Calculated properties

monoclinic HfO<sub>2</sub>, Ba dopant on a Hf site adjacent to a missing O atom (Ba<sub>Hf</sub>–V<sub>O</sub>), O site with Hf coordination number 3 and average bond distance 2.08 Å, supercell moment 0 μB for charge -2, 1 μB for charge -3 | HISS (remark: this method missed its lab check) | (3-/2-) CTL above the VBM: 6.37 eV | (3-/2-) CTL below the CBM: 0.20 eV
alpha-Al2O3 (space group R-3c), La on Al's site next to Y on Al's site, charge +2, spin 1, about C1 symmetry, nucleus: O with 4 Al at 1.86 to 1.99 Å, 2.55 Å from the atom with the most spin | HSE | Fermi contact hyperfine coupling a<sub>iso</sub> of ¹⁷O: -2.50 MHz | anisotropic part b of the ¹⁷O hyperfine interaction (A∥ = a<sub>iso</sub> + 2b): -3.15 MHz | oxygen-17 quadrupole coupling constant (QCC): 2.04 MHz | asymmetry parameter of the electric-field-gradient (EFG) tensor: 0.73 | local spin population from Voronoi analysis: 0.034 electrons | l = 0 projected spin population in the atom's PAW sphere: 0.001 electrons
cubic PtAl<sub>2</sub> (space group Fm-3m, No. 225), Be dopant on a Pt site (Be<sub>Pt</sub>), chemical-potential range limited by precipitation of the pure elements or by vacancies forming spontaneously, without other compounds as competing phases | optB86b-vdW on r2SCAN geometries (remark: not checked against measurements) | solution energy of Be under Pt-rich conditions, relative to bulk Be: 2.66 eV | solution energy of Be under Al-rich conditions, relative to bulk Be: 0.01 eV
the gas-phase oxidative addition RhH(CO)3 + H2S → RhH2(SH)(CO)3 | transition-state theory with Eckart tunneling on PW6B95-D3(BJ)//ωB97X-D3(BJ) (remark: the same calculation in ωB97M-V missed its lab check on rates; may be far slower at low pressure) | log₁₀ of the second-order rate constant (cm³ molecule⁻¹ s⁻¹) in the infinite-pressure limit at 100 °C: -20.0 | log₁₀ of the second-order rate constant (cm³ molecule⁻¹ s⁻¹) in the infinite-pressure limit at 200 °C: -18.6 | log₁₀ of the second-order rate constant (cm³ molecule⁻¹ s⁻¹) in the infinite-pressure limit at 300 °C: -17.7 | log₁₀ of the second-order rate constant (cm³ molecule⁻¹ s⁻¹) in the infinite-pressure limit at 400 °C: -17.0
non-crystalline GeS<sub>2</sub>, reaction Ge-S + NH3 → Ge-NH2 + H-S of one molecule with one Ge-S bond, single 2.14 Å bond picked for low TS energy, attacked Ge 3-fold coordinated by S, leaving S 2-fold coordinated by Ge, bond angle at that S 100° | r2SCAN+rVV10 (remark: this method missed its lab check on reaction energies; a learned potential made the glass; the attacked bond doesn't fully break) | energy change on reaction, starting from the free gas and the gas-free glass (negative when favoured): -0.67 eV
CH<sub>3</sub>F on the Si-terminated (110) surface of Mo<sub>5</sub>Si<sub>3</sub> | detailed balance with unit sticking on r2SCAN+rVV10//rev-vdW-DF2 (remark: the same calculation in rev-vdW-DF2 missed its lab check on binding energies) | log₁₀ of the desorption rate coefficient in s⁻¹ at 200 °C: 11.6 | log₁₀ of the desorption rate coefficient in s⁻¹ at 300 °C: 11.9 | log₁₀ of the desorption rate coefficient in s⁻¹ at 400 °C: 12.1
Mg on the Si sublattice at the coincidence interface of Si-terminated CoSi<sub>2</sub>(111) against a graphene bilayer, one solute atom per 1.10 nm², matched at 3:7 surface cells, rotated by 10.9°, graphene strained by 0.1% and 0.1% | rev-vdW-DF2 (remark: not checked against measurements; an idealized interface, with no sites tried inside the graphene) | segregation energy at the most stable site, relative to a substitutional site in bulk CoSi<sub>2</sub> (negative = favorable segregation): -1.00 eV
tantalum-doped R3m InGaZnO<sub>4</sub> with a dopant concentration of 1.4×10²¹ cm⁻³ (11.1% of the zinc sites), non-SOC calculation, crystal with distinct Ga and Zn layers, ordered array of charge-neutral dopants, local symmetry C<sub>s</sub>, undoped lattice constants from r2SCAN | r²SCAN (remark: the same calculation in HSE06 missed its lab check; another form is close in energy, and other methods may prefer it) | rigid-band blue shift of the absorption edge of the undoped host at the same electron density: 1.882 eV | optical effective mass for the same electron doping modeled by a rigid Fermi-level shift in the undoped host: 0.639 m_0 | unscreened plasmon energy of the undoped host at matched electron density in the rigid-band approximation (RBA): 2.42 eV